Simulation summary

DFT-r2SCAN predicts that LiFe₂P₂ in P4̄m2, no. 115 has a volumetric mass density of 3.46 g cm⁻³, an E_coh per atom of 3.94 eV per atom and a density of states at the Fermi energy of 0.022 per eV per atom.
r²SCAN+rVV10 predicts that Rb₂LiLaBr₆ in Fm3̄m, no. 225 has a volumetric mass density of 3.85 g cm⁻³, an energy above the convex hull of competing phases of 66 meV/atom and an E_coh per atom of 3.68 eV per atom. When Rb2LiLaBr6 (elpasolite, Fm-3m) is measured, the density is 3.9 g/cm³ (single crystal, Ce-doped).
DFT-r2SCAN predicts that PaGe₃ in Pm3̄m, no. 221 has a volumetric mass density of 9.68 g cm⁻³, an energy above the convex hull of competing phases of -44 meV/atom, an E_coh per atom of 4.91 eV per atom and a density of states at the Fermi energy of 0.64 per eV per atom.
DFT-r2SCAN predicts that EuRh₅InAs₂ in P4/mmm, no. 123 has a volumetric mass density of 10.22 g cm⁻³, an E_coh per atom of 4.83 eV per atom and a density of states at the Fermi energy of 0.81 per eV per atom.
r²SCAN+U predicts that MgV2O3 in P-3m1 has a volumetric mass density of 4.91 g cm⁻³.
r²SCAN+rVV10 predicts that Li₄CrSe₂Br₃ in P3̄m1, no. 164 has a volumetric mass density of 4.15 g cm⁻³, an energy above the convex hull of competing phases of 7 meV/atom and an E_coh per atom of 3.49 eV per atom.
r²SCAN+U predicts that KTiF₄ in Immm, no. 71 has a volumetric mass density of 2.60 g cm⁻³ and an energy above the convex hull of competing phases of 44 meV/atom.
DFT-r2SCAN predicts that sodium monophosphide in P2₁2₁2₁, no. 19 has a volumetric mass density of 2.11 g cm⁻³, an energy above the convex hull of competing phases of -21 meV/atom and an E_coh per atom of 2.74 eV per atom.
DFT-PBE predicts that tantalum in Fd3̄m, no. 227 has a volumetric mass density of 15.93 g cm⁻³, an energy above the convex hull of competing phases of 115 meV/atom, an E_coh per atom of 8.02 eV per atom and a density of states at the Fermi energy of 1.10 per eV per atom. Experiment gives Ta (Im-3m) a density of 16600 kg/m³ (at STP) and a cohesive energy of 186.8 kcal/mol (298 K).
DFT-r2SCAN gives Hf₃Co₂CuSn₃ in P3m1, no. 156 a volumetric mass density of 10.42 g cm⁻³, an E_coh per atom of 5.09 eV per atom and a density of states at the Fermi energy of 0.667 per eV per atom.
r²SCAN+rVV10 predicts that CsPd₂F₅ in Imma, no. 74 has a volumetric mass density of 5.49 g cm⁻³ and an E_coh per atom of 3.66 eV per atom.
DFT-PBE predicts that Rb2MgZnP2 in Pmmn has a volumetric mass density of 3.10 g cm⁻³, an energy above the convex hull of competing phases of 81 meV/atom and an E_coh per atom of 2.31 eV per atom.